{"compound": "Sb3Se2", "space_group": "R-3m", "system": "-3.6% isotropic strain within the (0001) plane", "method": "SevenNet-l3i5 (machine-learned potential)", "energy relative to the unstrained structure [meV per atom]": 14.75, "average of the two in-plane principal stresses (tension taken as positive) [GPa]": -2.317}
{"compound": "cubic perovskite ZnKF3", "system": "-1.5% isotropic strain within the (001) plane", "method": "PET-OMAD-S (machine-learned potential)", "energy relative to the unstrained structure [meV per atom]": 2.886, "average of the two in-plane principal stresses (tension taken as positive) [GPa]": -2.375}
{"compound": "HZnOF", "space_group": "Pnma", "system": "shear strain of +1.5% between the [100] and [010] directions", "method": "optPBE-vdW", "energy relative to the unstrained structure [meV per atom]": 0.199, "shear stress τ [GPa]": 0.428}
{"compound": "Ga2InBP4", "space_group": "R3m", "system": "+1% biaxial strain in (0001), no Poisson relaxation", "method": "GFN1-xTB (tight binding)", "energy relative to the unstrained structure [meV per atom]": 2.308, "average of the two in-plane principal stresses (tension taken as positive) [GPa]": 1.750}